{"formula": "Co2FeCl6", "sg": "Ibam", "xc": "r²SCAN+U+rVV10", "highest spin moment in any atom-centred sphere [μ_B]": 3.50, "energy of the most stable non-altermagnetic spin configuration with respect to the most stable altermagnetic one [meV per magnetic atom]": -6.9}